First-principles data

vdW-DF2 run on CaCu [No. 166] finished: atomic volume = 27.6 Å^3/atom
r²SCAN+D3(BJ) run on magnesium selenate [No. 31] finished: atomic volume = 11.5 Å^3/atom
r2SCAN run on CaGeTe2 [No. 166], at 1 gigapascals finished: atomic volume = 29.3 Å^3/atom
r2SCAN run on LaAuZn2Al [Imm2] finished: atomic volume = 20.3 Å^3/atom
PBEsol run on Bi4Mg3ZnZr4 [No. 107] finished: atomic volume = 23.5 Å^3/atom
r2SCAN run on Cd4OSe3 [No. 215] finished: atomic volume = 25.2 Å^3/atom
r2SCAN run on Ba2ZrSnO6 [Fm-3m] finished: atomic volume = 14.5 Å^3/atom
vdW-DF3-opt2 run on Se3TeTiW [No. 156] finished: atomic volume = 22.1 Å^3/atom